DFT results

Calculations on Mg4Au3As (R-3m) with r2SCAN yield an electronic density of states N(E_F) with SO coupling of 0.28 per eV per atom.

Calculations on V7Te12 (vanadium telluride) (C2/m) with r²SCAN+rVV10 yield an electronic density of states N(E_F) with SO coupling of 0.26 per eV per atom.

Calculations on the W-Co-Pt compound W2Co3Pt4 (C2/m) with r2SCAN yield an electronic density of states N(E_F) with SO coupling of 0.56 per eV per atom and a cohesive energy with SOC of 5.65 eV/atom.

Calculations on the Ca-Ag-Sn compound Ca3Ag4Sn7 (C2/m) with r2SCAN yield an electronic density of states N(E_F) with SO coupling of 0.32 per eV per atom.